{"compound": "WSSe", "system": "sheet", "method": "PET-MAD-S 1.6 (machine-learned potential)", "ΔE_f [eV per atom]": -0.49}
{"compound": "Co2GeSi", "space_group": "P21", "method": "GGA-PBE", "ΔE_f [eV per atom]": -0.38}
{"compound": "CdSe2O5", "space_group": "C2/c", "method": "PBE+D3(BJ)", "remark": "doubtful: it includes the strain energy of another functional's geometry", "ΔE_f [eV per atom]": -0.80, "lab value": "CdSe2O5 (phase not stated): formation enthalpy = -828 kJ/mol (298 K)"}
{"compound": "TiAl3C3", "space_group": "P6_3/mmc", "method": "optB88-vdW", "remark": "doubtful: it includes the strain energy of another functional's geometry", "ΔE_f [eV per atom]": -0.41}
{"compound": "TlCuZrS3", "space_group": "Cmcm", "method": "GGA-PBE", "ΔE_f [eV per atom]": -1.02}
{"compound": "filled skutterudite CeFe4P12", "space_group": "Im-3", "method": "r2SCAN meta-GGA", "remark": "doubtful: it includes the strain energy of another functional's geometry", "ΔE_f [eV per atom]": -0.59}
{"compound": "CsCuTiN2", "space_group": "P-4m2", "method": "PET-MAD-S 1.6 (machine-learned potential)", "ΔE_f [eV per atom]": -0.67}
{"compound": "CaZrCo4Si4", "space_group": "C2/m", "method": "PET-OMat-S (machine-learned potential)", "ΔE_f [eV per atom]": -0.70}
{"compound": "Ti5Nb2N7", "space_group": "C2/m", "method": "PET-OMAD-S (machine-learned potential)", "ΔE_f [eV per atom]": -1.74}
{"compound": "alpha-Si3N4", "space_group": "P31c", "method": "RPBE", "remark": "doubtful: it includes the strain energy of another functional's geometry", "ΔE_f [eV per atom]": -0.99, "lab value": "formation enthalpy = -828.9 kJ/mol (α)"}
{"compound": "SnC2O6", "space_group": "C2", "method": "SevenNet-0 (machine-learned potential)", "ΔE_f [eV per atom]": -1.11}
{"compound": "Pt5PdGe2Si", "space_group": "Amm2", "method": "PET-OMat-S (machine-learned potential)", "ΔE_f [eV per atom]": -0.50}
{"compound": "Sn3Ge2SiN8", "space_group": "Pm", "method": "SevenNet-l3i5 (machine-learned potential)", "ΔE_f [eV per atom]": 0.04}
{"compound": "Nb3CrC2N2", "space_group": "Cm", "method": "PET-OMat-S (machine-learned potential)", "ΔE_f [eV per atom]": -0.50}
{"compound": "Sc2InAlO6", "space_group": "R3", "method": "GGA-PBE", "ΔE_f [eV per atom]": -2.85}
{"compound": "ordered TiS1.5Se0.5", "system": "sheet", "method": "MACE-MPA-0 (machine-learned potential)", "ΔE_f [eV per atom]": -1.25}
{"compound": "Au2CuSn3", "space_group": "P-3m1", "method": "GGA-PBE", "ΔE_f [eV per atom]": -0.15}
{"compound": "GdRuNiSi2", "space_group": "I-4m2", "method": "GGA-PBE", "ΔE_f [eV per atom]": -0.84}
{"compound": "Mg5CuO6", "space_group": "C2/m", "method": "GGA-PBE", "ΔE_f [eV per atom]": -2.32}
{"compound": "TiNbO4", "space_group": "I-4m2", "method": "r2SCAN meta-GGA", "ΔE_f [eV per atom]": -3.02}
{"compound": "KLaSn2O6", "space_group": "P4/mmm", "method": "GGA-PBE", "ΔE_f [eV per atom]": -2.08}
{"compound": "Sr2HfPbO6", "space_group": "P4/mmm", "method": "r2SCAN meta-GGA", "remark": "doubtful: it includes the strain energy of another functional's geometry", "ΔE_f [eV per atom]": -2.78}
{"compound": "Ga3PAs2", "space_group": "P3m1", "method": "SCAN", "remark": "doubtful: it includes the strain energy of another functional's geometry", "ΔE_f [eV per atom]": -0.40}
{"compound": "SrAg2ZrSn2", "space_group": "R3m", "method": "MACE-MPA-0 (machine-learned potential)", "ΔE_f [eV per atom]": -0.29}
{"compound": "Hf2ZrTaO8", "space_group": "Pmm2", "method": "GGA-PBEsol", "ΔE_f [eV per atom]": -3.23}
{"compound": "MgZnSSe", "space_group": "P3m1", "method": "DFT-LDA", "ΔE_f [eV per atom]": -1.01}
{"compound": "PbZnSSe", "space_group": "P3m1", "method": "r2SCAN+rVV10", "remark": "doubtful: it includes the strain energy of another functional's geometry", "ΔE_f [eV per atom]": -0.63}
{"compound": "GaAl2", "space_group": "Cmcm", "method": "WC", "remark": "doubtful: it includes the strain energy of another functional's geometry", "ΔE_f [eV per atom]": 0.03}
{"compound": "KScSTe", "space_group": "Pmm2", "method": "r2SCAN meta-GGA", "ΔE_f [eV per atom]": -1.49}
{"compound": "CuHgCl4", "space_group": "P-4m2", "method": "r2SCAN meta-GGA", "remark": "doubtful: it includes the strain energy of another functional's geometry", "ΔE_f [eV per atom]": -0.65}
{"compound": "Sc5InN6", "space_group": "C2/m", "method": "GGA-PBEsol", "ΔE_f [eV per atom]": -1.70}
{"compound": "AuAg", "space_group": "R-3m", "system": "started as R-3m", "method": "GGA-PBE", "ΔE_f [eV per atom]": -0.03, "lab value": "Ag0.5Au0.5 (alloy, Fm-3m): formation enthalpy = -0.95 kcal/mol (solid solution)"}